Computed values

GdHF10B2 in P21/m was studied in r2SCAN, where its elastic constant (C11) equals 65.1 GPa, its elastic constant (C12) equals 30.7 GPa, its elastic constant (C13) equals 34.9 GPa, its elastic constant (C22) equals 84.8 GPa, its elastic constant (C23) equals 48.0 GPa and its elastic constant (C33) equals 71.6 GPa. SrRuB2O6 in R-3 was studied in r2SCAN, where its elastic constant (C15) equals -16.7 GPa.